At the vdW-DF-cx level, AgNiSi₂Sr (space group No. 22) shows an electronic density of states near the Fermi level (within about 0.4 eV) of 0.562 states/eV per atom.
At the TM level, ordered PdAl₀.₇₅In₁.₂₅ (space group No. 215) shows an electronic density of states near the Fermi level (within about 0.4 eV) of 0.402 states/eV per atom and a mixing energy relative to PdAl₂ and PdIn₂ in the Fm-3m structure of 55.86 meV/atom.